According to r2SCAN+rVV10, the reaction O-H* + In(acac)3 → O-In(acac)2* + Hacac (first ligand exchange) on α-cristobalite SiO2(101) with 4.9 single silanols per nm² (1.63 nm² cell) (remark: this method missed its lab check on barriers; a higher saddle may lie on the way) has a transition-state energy above the adsorbed reactants of 0.32 eV, a saddle-point energy relative to the reactant asymptote of -1.23 eV, a reverse barrier from the adsorbed products of 0.28 eV and an overall ΔE‡ including the desorption step (greatest rise from any state to any that follows it) of 1.06 eV.
At the HSE06-D3(BJ)//r2SCAN+rVV10 level, the reaction In(CH3)3(g) → In(CH3)2* + CH3* (dissociative adsorption) at two bonded surface atoms (bare Ge and bare Ge) on H/Ge(110) surface, H-covered everywhere but the reaction site (1.36 nm² cell) (remark: r2SCAN+rVV10 missed its lab check on barriers) shows a transition-state energy relative to the adsorbed state of 0.10 eV, a ΔETS with reactants at infinite separation as reference of -0.72 eV, a reverse barrier height Eb,rev of 1.96 eV and an effective energy barrier (largest climb from any state to any later state on the path) of 0.10 eV.